crystal  symmetry  case  method  change in volume [%]
tetragonal Co₇PtPd₆  P4/mmm  12 GPa  DFT-PBEsol  -4.852
trigonal ordered Cd₀.₂₅Zn₀.₇₅S₀.₅Se₀.₅  P3m1  6 GPa  DFT-PBE  -8.333
rhombohedral In₂Al₂O₃S₃  R3  10 GPa  DFT-PBE  -8.572
trigonal ordered TaReSe₀.₅Te₃.₅  P3m1  4.5 GPa  r2SCAN+rVV10  -8.548
trigonal GaB₅N₄As₂  P3m1  4 GPa  rev-vdW-DF2  -7.067
rhombohedral Cu₄PtNi₂Al  R3̄m  12 GPa  DFT-PBEsol  -5.450
Ni2SeO  P4/mmm  at 2.5 GPa  DFT-PBEsol  -1.722
Pb3Ge13  P3m1  at 2 GPa  DFT-PBE  -3.817
tetragonal LiPbN  P4₂/mmc  1.5 GPa  DFT-PBE  -2.432
trigonal ordered Sn₀.₃₁₂₅Ge₀.₆₈₇₅  P3m1  1 GPa  DFT-r2SCAN  -1.631
tetragonal BaAl₄  I4/mmm  4 GPa  DFT-r2SCAN  -6.286
trigonal Ga₂NP  P3̄m1  3 GPa  rVV10  -7.029
trigonal InVCSn  P3m1  0.5 GPa  DFT-PBE  -0.943
hexagonal Si₂CGe  P6̄m2  1 GPa  rVV10  -5.394
LiCu4PAs2  P4/mmm  at 8 GPa  DFT-PBEsol  -14.65
hexagonal BaSi₂  P6/mmm  0.5 GPa  DFT-PBEsol  -0.828
tetragonal ordered Hf₀.₇₅Ti₀.₂₅O₂  I4̄2m  12 GPa  DFT-PBEsol  -5.068
hexagonal CdS  P6₃mc  1.5 GPa  DFT-PBE  -2.611
rhombohedral Mo₄CoNi  R3̄m  1.5 GPa  DFT-PBE  -0.883
Ag2SeP  R-3m  at 5 GPa  DFT-PBEsol  -4.388
tetragonal Ca₂MoFeSi₂  P4̄m2  1.5 GPa  DFT-PBEsol  -2.344
Co4C2AsCl  P-6m2  at 4 GPa  DFT-r2SCAN  -1.986
tetragonal CsPb₂Cl₅  -  2 GPa  DFT-PBEsol  -9.129
hexagonal In₂PI  P6̄m2  4 GPa  rev-vdW-DF2  -22.07
hexagonal InAlO₃  P6₃/mmc  3 GPa  DFT-PBE  -1.575
trigonal ordered Mg₀.₅Zn₀.₅O  P3m1  10 GPa  DFT-PBE  -6.849
WMoS4  P-6m2  at 6 GPa  PBE+D3(BJ)  -7.703
trigonal Pb₅Ge₂Si₅  P3m1  6 GPa  DFT (LDA)  -8.943
TiMoN2  P-6m2  at 6 GPa  DFT-PBE  -1.875
tetragonal GeBiSbS₄  I4̄m2  2 GPa  DFT-PBEsol  -2.890
rhombohedral BiFeO₃  -  15 GPa  DFT-PBE  -10.87
trigonal ordered Sc₀.₅Al₀.₅N  P3m1  8 GPa  DFT-PBE  -4.634